formula, space group, method, result
RbInP2O7, "P21/c, #14", r2SCAN meta-GGA, root-mean-square displacement of rubidium atoms along a at 298 K 0.135 Å; √⟨u_b²⟩ of Rb at 298 K 0.150 Å; root-mean-square displacement of rubidium along the c axis at 298 K 0.128 Å; root-mean-square displacement of indium atoms along a at 298 K 0.079 Å; √⟨u_b²⟩ of In at 298 K 0.071 Å; root-mean-square displacement of indium along the c axis at 298 K 0.083 Å
ordered Mg0.5Cd0.5Te, "R3m, #160", r2SCAN+rVV10, "root-mean-square displacement of magnesium along the c axis at 298 K 0.146 Å; u_rms,⊥c(Mg, 298 K) 0.147 Å; root-mean-square displacement of cadmium along the c axis at 298 K 0.157 Å; u_rms,⊥c(Cd, 298 K) 0.157 Å; root-mean-square displacement of tellurium along the c axis at 298 K 0.135 Å; u_rms,⊥c(Te, 298 K) 0.136 Å"
Fe6Ge2Si, "P-62m, #189", r2SCAN meta-GGA, "root-mean-square displacement of iron along the c axis at 298 K 0.075 Å; u_rms,⊥c(Fe, 298 K) 0.079 Å; root-mean-square displacement of germanium along the c axis at 298 K 0.083 Å; u_rms,⊥c(Ge, 298 K) 0.072 Å; root-mean-square displacement of silicon along the c axis at 298 K 0.070 Å; u_rms,⊥c(Si, 298 K) 0.074 Å"
MnAsO4, P21/c, r2SCAN+U, root-mean-square displacement of oxygen atoms along a at 298 K 0.092 Å; √⟨u_b²⟩ of O at 298 K 0.093 Å; root-mean-square displacement of oxygen along the c axis at 298 K 0.088 Å
Na2VOF4, "C2/c, #15", r2SCAN+U, root-mean-square displacement of oxygen atoms along a at 298 K 0.115 Å; √⟨u_b²⟩ of O at 298 K 0.175 Å; root-mean-square displacement of oxygen along the c axis at 298 K 0.149 Å; root-mean-square displacement of fluorine atoms along a at 298 K 0.128 Å; √⟨u_b²⟩ of F at 298 K 0.131 Å; root-mean-square displacement of fluorine along the c axis at 298 K 0.113 Å
BiFeSe, "Pbca, #61", r2SCAN meta-GGA, root-mean-square displacement of selenium atoms along a at 298 K 0.090 Å; √⟨u_b²⟩ of Se at 298 K 0.093 Å; root-mean-square displacement of selenium along the c axis at 298 K 0.108 Å
Fe(C4H4N8)(SCN)2·2H2O, "P-1, #2", r2SCAN+rVV10, root-mean-square displacement of oxygen atoms along a at 298 K 0.124 Å; √⟨u_b²⟩ of O at 298 K 0.142 Å; root-mean-square displacement of oxygen along the c axis at 298 K 0.141 Å; root-mean-square displacement of nitrogen atoms along a at 298 K 0.119 Å; √⟨u_b²⟩ of N at 298 K 0.128 Å; root-mean-square displacement of nitrogen along the c axis at 298 K 0.115 Å
Y4TiSi2O9F6, "Cmcm, #63", r2SCAN meta-GGA, root-mean-square displacement of fluorine atoms along a at 298 K 0.109 Å; √⟨u_b²⟩ of F at 298 K 0.098 Å; root-mean-square displacement of fluorine along the c axis at 298 K 0.110 Å